Simulation summary

According to PBEsol, SrPd₃P in C2/m has a D(E) averaged from about 0.4 eV below to about 0.4 eV above EF of 0.407 states/eV per atom.